First-principles data

- monoclinic SnGe2Se3 (Cm, monoclinic): GGA-PBE E_f -0.30 eV atom⁻¹
- Pb2FeSnO6 (P4/mmm): GGA-PBEsol mean atomic volume 12.4 Å^3/atom
- monoclinic Mg5ZnO6 (C2/m, monoclinic): SevenNet-0 (machine-learned potential) E_f -2.50 eV atom⁻¹
- SnGeO2 (P4/nmm), +3% biaxial strain in the (001) plane, other dimensions held: rev-vdW-DF2 total energy per atom referenced to zero strain 15.61 meV/atom, mean in-plane normal stress in the tension-positive convention 5.124 GPa